Calculated properties

r2SCAN+rVV10 predicts that the reaction Al-O + NH3 → Al-NH2 + H-O of one molecule with one Al-O bond in amorphous phase of Al3O3N (at one 1.86 Å bond picked as typical, with the attacked Al bonded to 5 O and 1 N, and the leaving O to 3 Al at angles of 129° and 140° to the bond, at the transition state) (remark: a learned potential made the glass; other bonds change too) has an Al–O distance (attacked atom to leaving atom) of 2.73 Å, a distance from the molecule-derived N to the attacked Al site of 1.84 Å, a r(N_mol···H_transferred) of 1.09 Å and a separation between the departing oxygen and the hydrogen being transferred of 1.40 Å.